Computed values

According to r2SCAN, a substitutional Ni impurity at the Zn site in ordered Mg$_{0.5}$Zn$_{0.5}$O (space group #26) (ordered alloy) has a net atomic charge of Ni from Bader analysis, defect charge state +1 of 1.47 e and a net atomic charge of Ni from Bader analysis, defect charge state 0 of 1.22 e. According to HSE06, near-interface N vacancy in Si$_{3}$N$_{4}$/GaN(1$\bar{1}$00) (distance to interface 2 = 4.1 Å, in a-Si$_{3}$N$_{4}$, Si coordination number 3) (remark: one site in one model; one charge is only metastable; this method missed its lab check; includes rebonding) has a vertical CTL from q = -1 to q = 0 with respect to the GaN VBM of 1.73 eV, a reorganisation energy released in charge state 0 after vertical charge transition from -1 of 2.02 eV and a mass-weighted structural difference between the equilibrium geometries in charge states 0 and -1 of 5.0 amu^½ Å. According to DLPNO-CCSD(T)/CBS//B3LYP-D4 plus ωB97M-V/SMD solvation, the Si–Si bond-breaking reaction of OH⁻ with SiH$_{3}$-SiH$_{3}$, a cluster model for silicon, in water (+1 explicit H2O, [etchant] = 1 M, associative route) (remark: this method missed its lab check; with so few waters the separated reactants lie too high, so the etchant seems too reactive) has a G$_{rel}$ of the product complex (25 °C, reference: infinitely separated reactants) of -86.7 kJ/mol. At the HSE06 (partly with r2SCAN force constants) + T-matrix level, W on B's site in zinc-blende BP (space group F-43m) (charge -1) (remark: not checked against measurements; from a small supercell, whose images affect the defect strongly) shows a lowest resonant phonon-scattering frequency, sharp or broad, from the scattering phase shifts of 3.2 THz. At the optB88-vdW//rev-vdW-DF2 level, the reaction Cu(iPr-amd)* → Cu(CH3CH(CH2)NC(CH3)NCH(CH3)CH3)* + H* on Al-terminated θ-CuAl2(001) precovered with 16.4 H per nm² (1.83 nm² cell, iPr-amd: N,N'-diisopropylacetamidinate) (remark: the same calculation in rev-vdW-DF2 missed its lab check on clean surfaces' barriers; the surface itself rearranges; the layer rearranges into a higher form than its reference, and a lower one may exist; may include a further rebuilding of the surface; any barrier to entering the layer is left out) shows an energy of the activated complex relative to the reactant in the gas phase of -2.34 eV. At the transition-state theory with Eckart tunneling on PBE0-D3(BJ)//ωB97X-D3(BJ) level, the gas-phase ligand-exchange reaction HfI$_{4}$ + SiCl$_{4}$ → HfClI$_{3}$ + SiCl$_{3}$I (remark: not checked against measurements) shows a log10 k$_{HPL}$ at 100 °C (k in cm³/molecule/s) of -28.0, a log10 k$_{HPL}$ at 200 °C (k in cm³/molecule/s) of -25.2, a log10 k$_{HPL}$ at 300 °C (k in cm³/molecule/s) of -23.3 and a log10 k$_{HPL}$ at 400 °C (k in cm³/molecule/s) of -22.0. At the r2SCAN + one-dimensional multiphonon theory with HSE06 coupling level, P on Si's site next to a vacancy of Si in alpha-quartz SiO2 (space group P3221) (net spin 1 μB at charge -2 and 0 μB at charge -3, in a metastable form at charge -3) (remark: one charge is never the lowest (negative U); an unsure charge correction; one vibration describes it poorly; the repulsion is overstated; such values missed their lab check badly, and real capture can be far faster) shows a direct multiphonon electron capture cross-section at 300 K, charge state -2 of 9.4e-23 cm². At the rev-vdW-DF2 level, the reaction SiH3Cl* → SiH2Cl* + H* on Si-terminated tetragonal WSi2(112) precovered with 4.8 CH3 per nm² (1.24 nm² cell) (remark: this method missed its lab check on clean surfaces' barriers; the surface itself rearranges; the layer rearranges into a higher form than its reference, and a lower one may exist; the clean surface's value is doubtful; it binds differently on the clean surface) shows a transition-state destabilization relative to the clean surface, both energies referenced to the gas (positive = less stable) of 1.15 eV. According to binary-encounter-Bethe (BEB) theory on G0W0 levels//ωB97X-D3(BJ), gaseous SnMe3(NSi2H6) (name: (disilylamido)trimethyltin) (remark: not checked against measurements) has a σ$_{ion}$ (total, electron impact, 70 eV) of 24.7 Å², a σ$_{ion}$ (total, electron impact, 100 eV) of 23.4 Å², a σ$_{ion}$ (total, electron impact, 200 eV) of 17.8 Å², a σ$_{ion}$ (total, electron impact, 500 eV) of 10.1 Å² and a σ$_{ion}$ (total, electron impact, 1000 eV) of 6.00 Å². According to HSE06, Ga on Ti's site next to interstitial H in rutile TiO2 (space group P42/mnm) (charge -1, spin 1/2, about C1 symmetry, nucleus: O with 3 Ti at 1.86 to 2.04 Å, 2.04 Å from the atom with the most spin) has a smallest-magnitude principal value of the ¹⁷O hyperfine tensor of 0.36 MHz, a ¹⁷O A-tensor eigenvalue of intermediate magnitude of 7.73 MHz, an oxygen-17 hyperfine interaction tensor eigenvalue farthest from zero of 9.63 MHz and a core spin-polarisation contribution to A$_{iso}$(¹⁷O) of -1.10 MHz. At the r2SCAN-D4//ωB97X-D3(BJ) level, the gas-phase ion-pair formation e⁻ + P(OH)(OiPr)2 → P(OH)(OiPr)⁺ + OiPr⁻ + e⁻ (remark: not checked against measurements) shows a thermodynamic threshold (T = 0 K) of 8.65 eV. According to PBEsol on rescaled r2SCAN geometries, the F interstitial in tungsten monocarbide (space group #187) (1 bar F$_{2}$ atmosphere, in the absence of compound formation) (remark: not checked against measurements) has a log10 of the fluorine solubility (atoms per host atom) at 100 °C of -42.9, a log10 of the fluorine solubility (atoms per host atom) at 400 °C of -26.1 and a log10 of the fluorine solubility (atoms per host atom) at 800 °C of -18.3. According to PBEsol on HSE06 geometries, Mg on Al's site next to Zn on Al's site in alpha-Al2O3 (space group R-3c) (charge -1, spin 1/2, about C1 symmetry, nucleus: Mg with 6 O at 1.93 to 2.09 Å, part of the defect, 1.98 Å from the atom with the most spin) (remark: HSE06, which gave the structure, may spread the hole too far) has a net unpaired spin inside the atomic Voronoi polyhedron of 0.000 electrons. According to PBEsol, Ni randomly substituted for Al in trinickel aluminide (space group #221) (defect site fraction 5.8/100 overall, 23% on Al sites, spin-polarized with FM initial guess) (remark: any ferromagnetism of this host is weak, and may not be real) has a mean absolute value of the on-site magnetic moments m$_{i}$ of 0.27 Bohr magnetons and a maximum absolute atomic magnetic moment of 0.64 Bohr magnetons. At the HSE06 ΔSCF on r2SCAN+rVV10 geometries level, a C atom (bonded to 3 H and In; one of 2 alike) of intact adsorbed InMe3 on clean monoclinic HfO$_{2}$(001) surface (adsorption density 0.95 nm⁻²) (remark: its lab check passed, but had no case like this; the surface is metastable, as it has a lower form) shows a C 1s binding energy (referenced to the vacuum level of the adsorbate-free surface, calibrated to one measured line) of 289.38 eV. At the r2SCAN ΔSCF on r2SCAN+rVV10 geometries level, a surface O atom (bonded to 3 Zn, and to Sn of the adsorbate; level with the adsorbate-free surface's top heavy atom) beside the adsorbed product of the step O-H* + SnMe4 → O-SnMe3* + CH4 on hydroxyl-terminated wurtzite ZnO(0001) with bridging OH at a surface density of 5.6 nm⁻² (adsorption density 0.92 nm⁻²) (remark: its lab check passed, but had no case like this; the slab has an unscreened polarization field; the slab's own field lowers the top's lines by roughly 0.2 eV against the substrate's; the product may have lower forms) shows an O 1s binding energy (referenced to the vacuum level of the adsorbate-free surface, calibrated to one measured line) of 533.29 eV, an O 1s binding energy shift relative to the substrate peak of 0.02 eV and an O 1s initial-state shift vs. the substrate line of 0.02 eV. At the HSE06 ΔSCF on r2SCAN+rVV10 geometries level, an Al atom (in C4H10AlO; bonded to C and O, and to 3 O of the surface) of reacted AlMe2(OiPr) (split into C4H10AlO (on Ga and O) and CH3 (on Ga)) on clean β-Ga$_{2}$O$_{3}$(010) slab (adsorption density 0.73 nm⁻²) (remark: its lab check passed, but had no case like this; the surface is metastable, as it has a lower form; its calibration, in a metal, may not carry over; other products may be lower) shows an Al 2p3/2 binding energy (referenced to the vacuum level of the adsorbate-free surface, calibrated to one measured line) of 79.00 eV. At the ωB97M-V//ωB97X-D3(BJ) level, the gas-phase abstraction Ti(N(CH3)2)2Cl2 + CH3 → Ti(CH3NCH2)(N(CH3)2)Cl2 + CH4 shows a κ$_{Eck}$ at 100 °C for the highest-lying TS of 5.8, a κ$_{Eck}$ at 200 °C for the highest-lying TS of 2.8, a κ$_{Eck}$ at 300 °C for the highest-lying TS of 2 and a κ$_{Eck}$ at 400 °C for the highest-lying TS of 1.6. At the r2SCAN level, a Ga atom (bonded to 5 O; 2.99 Å from the defect) at interstitial H (charge -1; as a hydroxyl; nearest metals Ga at 2.4 Å, Zn at 2.6 Å, In at 2.8 Å, Ga at 3.0 Å and Ga at 3.1 Å) in amorphous indium gallium zinc oxide with an atomic ratio of In:Ga:Zn = 2:3:1 (remark: such values missed their lab check; a learned potential made the glass; metals trap two of the electrons, and in HSE06 such forms are almost never as stable as charge +1; includes a lasting rearrangement of the glass) shows a ⁷¹Ga quadrupole coupling C_Q (eQV_zz/h) of 14.1 MHz and an asymmetry parameter of the nuclear quadrupole interaction of 0.24. At the r2SCAN+rVV10 level, Al,Ta:Hf$_{0.5}$Zr$_{0.5}$O$_{2}$, orthorhombic Pbcn, 6.25% Al + 6.25% Ta on cation sites (ε$_{xx}$ = ε$_{yy}$ = -2% referred to the polar phase's (001) plane, this phase's own lowest-energy orientation, one SQS realization, Hf$_{14}$Zr$_{14}$Al$_{2}$Ta$_{2}$O$_{64}$) shows an effective CN of Al of 5.9, a mean bond distance of Al to its bonded neighbours of 1.949 Å, an effective CN of Hf of 5.7, a mean bond distance of Hf to its bonded neighbours of 2.074 Å, an effective CN of Zr of 5.8 and a mean bond distance of Zr to its bonded neighbours of 2.092 Å. According to transition-state theory on rev-vdW-DF2//r2SCAN+rVV10, the etch step CF3(g) → CF3 (on the site's neighbour Si), with none of the surface's bonds parted (the first reaction of CF3• near the Si-Si back bond of (*Si)2(*SiF)SiF) on Si(100)-(2×1), with one F on each dimer atom (1.18 nm² cell) (remark: r2SCAN+rVV10 missed its lab check on barriers; another bond may react more easily; semilocal DFT tends to lower or remove radicals' barriers) has a log10 reaction rate (s⁻¹ per free site, from gas, 1 Torr, 25 °C) of -1.4, a log10 reaction rate (s⁻¹ per free site, from gas, 1 Torr, 250 °C) of -0.3, a log10 reaction rate (s⁻¹ per free site, from gas, 1 Torr, 600 °C) of 0.5, a log10 of the elementary-step rate constant in s⁻¹ from the adsorbed state at T = 25 °C of 6.5 and a log10 of the elementary-step rate constant in s⁻¹ from the adsorbed state at T = 250 °C of 8.7. At the r2SCAN level, an O atom (bonded to 2 In and 2 Zn at 2.03 to 2.20 Å) in amorphous indium gallium zinc oxide with an atomic ratio of In:Ga:Zn = 5:1:6 (undefected host, quenched structure no. 6) (remark: such values missed their lab check; a learned potential made the glass) shows an oxygen-17 quadrupolar coupling C_Q of -1.07 MHz and an asymmetry parameter of the nuclear quadrupole interaction of 0.47. According to HSE06, a substitutional Fe impurity at the Ta site in B-tantalum(V) oxide (remark: less sure for a partly filled d or f shell; the host's gap is unsure; this method missed its lab check) has a transition level ε(-1/+1) measured from the VBM of 0.88 eV, a transition level ε(-1/+1) measured down from the CBM of 3.87 eV, a transition level ε(-2/-1) measured from the VBM of 1.14 eV, a transition level ε(-2/-1) measured down from the CBM of 3.61 eV, a transition level ε(-3/-2) measured from the VBM of 3.78 eV and a transition level ε(-3/-2) measured down from the CBM of 0.97 eV. At the r2SCAN-D4//ωB97X-D3(BJ) level, the gas-phase ion-pair formation e⁻ + ZrH(iPr)3 → Zr(iPr)3⁺ (rearranged) + H⁻ + e⁻ (remark: not checked against measurements) shows a thermodynamic threshold (T = 0 K) of 7.23 eV.